Calculations on GeSiO4 (I41md) with MACE-MPA-0 (machine-learned potential) yield an average volume per atom of 8.9 Å^3/atom.
Calculations on a 2D sheet of GaInSe2 (bilayer, one layer rotated by 180°, Se at the hollow site) with LDA (VWN) yield a computed VBM–CBM gap of 0.85 eV.
With PBE, we obtain for Ge2HfSi2Ti2Zr (Pm, No. 6) ((2,2) superlattice) a formation enthalpy of -0.73 eV per atom.
Calculations on GeIn3Mg3Si (P1, No. 1) ((2,2) superlattice) with RPBE yield a DOS within ~0.4 eV of EF of 0.376 states/eV per atom.
Calculations on a 2D sheet of gallium(II) sulfide (bilayer, parallel stacking, S over Ga) with r2SCAN+D3(BJ) yield a CBM depth below vacuum of 3.86 eV.
With vdW-DF, we obtain for molybdenum mononitride (P6_3/mmc, No. 194) (remark: doubtful: it includes the strain energy of another functional's geometry) a formation enthalpy of -0.52 eV per atom. In experiments on MoN (phase not stated), the formation enthalpy is -70 kJ/mol.
With PET-OMat-S (machine-learned potential), we obtain for AlInGa2Sb4 (P3m1) (1 + 1 superlattice) a C44 of 20.31 GPa.
Calculations on MgZnO2 (P-4m2) with PBEsol yield an average volume per atom of 11.8 Å^3/atom.
Calculations on Ge2PbPd4Sn (P2_1, No. 4) ((2,2) superlattice) with PET-OMat-S (machine-learned potential) yield a polycrystalline shear modulus in the Voigt-Reuss-Hill approximation of 32.81 GPa, a VRH-averaged elastic modulus E of 88.92 GPa, a Voigt-Reuss-Hill Poisson ratio ν_VRH of 0.355, a vL (polycrystal) of 3.835 km s⁻¹, a transverse wave speed cT in a polycrystalline solid of 1.818 km s⁻¹ and an elastic Debye temperature θD of 229.2 K.
Calculations on CaCd2Cl8Mg (P2_1/m, No. 11) ((2,2) superlattice) with SevenNet-0+D3(BJ) (machine-learned potential) yield a formation enthalpy of -1.78 eV per atom.
Calculations on InSn (P3m1, No. 156) ((4,4) superlattice) with r²SCAN yield an average volume per atom of 26.9 Å^3/atom.
With PBEsol+D3(BJ), we obtain for AlGaN2 (P-4m2) (3 + 3 superlattice) a hole effective mass (harmonic mean over directions) of 0.628 m_e.
Calculations on C2SiV (P6_3mc, No. 186) with PBE yield a crystallographic density Dx of 3.855 g/cc, a mean nearest-neighbor separation of 1.914 angstrom, a length of lattice vector a of 3.120 angstrom, a c lattice constant of 10.53 angstrom and an average distance between V and its 4 nearest neighbours of 1.967 angstrom.
With r²SCAN, we obtain for NaAgIn2Se4 (I-4) (1 + 1 superlattice) an average volume per atom of 29.3 Å^3/atom.
Calculations on Ag2InSn (P2/m, No. 10) ((1,1) superlattice) with PET-OMat-S (machine-learned potential) yield a formation enthalpy of 0.02 eV per atom.
Calculations on CoNiSSe (P-6m2, No. 187) ((2,2) superlattice) with PBE yield a total magnetic moment per atom of 0.06 μ_B/atom.
With HSE06, we obtain for a 2D sheet of lead(II) selenide (bilayer, one layer rotated by 180°, Pb at the hollow site) a computed smallest valence-to-conduction band gap at the same k-point of 0.969 eV.
Calculations on Ge4SSe2Te (Pm, No. 6) with LDA yield a formation enthalpy of -0.20 eV per atom.
With PBEsol, we obtain for MoSSeTi (P3m1, No. 156) an average volume per atom of 15.1 Å^3/atom.
Calculations on Se3TeW2 (P3m1, No. 156) with PBE+D3(BJ) yield an average volume per atom of 20.9 Å^3/atom.
With PBE, we obtain for HfLaO6RbZr (Amm2, No. 38) ((2,2) superlattice) a computed VBM–CBM gap of 3.22 eV.
With PBE, we obtain for KNaTaNbO6 (R3) (2 + 2 superlattice) a formation enthalpy of -2.60 eV per atom.
With HSE06@PBE, we obtain for a sheet of Bi2Te2S (two layers, parallel, Te over Te) a computed smallest valence-to-conduction band gap at the same k-point of 1.397 eV.
Calculations on AsIn4N2Sb (Pmm2, No. 25) ((1,1) superlattice) with MACE-MPA-0 (machine-learned potential) yield a polycrystalline shear modulus in the Voigt-Reuss-Hill approximation of 16.59 GPa, a VRH-averaged elastic modulus E of 45.99 GPa, a Voigt-Reuss-Hill Poisson ratio ν_VRH of 0.386, a vL (polycrystal) of 3.805 km s⁻¹, a transverse wave speed cT in a polycrystalline solid of 1.638 km s⁻¹ and an elastic Debye temperature θD of 193.8 K.